Simulation summary

When Ag2HgGeTeS3 (Cm) is calculated with r2SCAN+rVV10, the distance to the next valence band is 0.34 eV. When F7 K1 Na2 Zn2 (I4/mmm) is calculated with DFT-r2SCAN, the distance to the next valence band is 0.00 eV. We ran r2SCAN+rVV10 on C2H8I3NSn (Pna21) and found that its distance to the next valence band is 0.16 eV. When Se4 Sn1 Sr1 Zn1 (Ama2) is calculated with r2SCAN+rVV10, the distance to the next valence band is 0.00 eV. We ran r2SCAN+rVV10 on Cl6 Cs2 Hg1 Sr1 (Fm-3m) and found that its distance to the next valence band is 0.00 eV. We ran DFT-r2SCAN on ilmenite-type CaSnO3 and found that its distance to the next valence band is 0.00 eV. When Cs2 K2 O4 Ti1 (I-42m) is calculated with r2SCAN+rVV10, the distance to the next valence band is 0.00 eV. When Au1 P5 Sr8 (I-4) is calculated with r2SCAN+rVV10, the distance to the next valence band is 0.00 eV. We ran r2SCAN+rVV10 on K3SbTe4 (I-43m) and found that its distance to the next valence band is 0.00 eV. We ran r2SCAN+rVV10 on Ge4 Se6 Si1 (Cc) and found that its distance to the next valence band is 0.21 eV. We ran DFT-r2SCAN on ordered Sr0.75Ca0.25O (Pm-3m) and found that its distance to the next valence band is 0.00 eV. We ran r2SCAN+rVV10 on F1 I2 La1 (P63/mmc) and found that its distance to the next valence band is 0.00 eV. When C8H11Br3Ti (P-1) is calculated with r2SCAN+rVV10, the distance to the next valence band is 0.01 eV. When C12H13N3O3 (P-1) is calculated with r2SCAN+rVV10, the distance to the next valence band is 0.16 eV. We ran r2SCAN+rVV10 on CsSrInBr6 (P312) and found that its distance to the next valence band is 0.00 eV. We ran DFT-r2SCAN on S2 Sc1 Tl1 (R-3m) and found that its distance to the next valence band is 0.90 eV.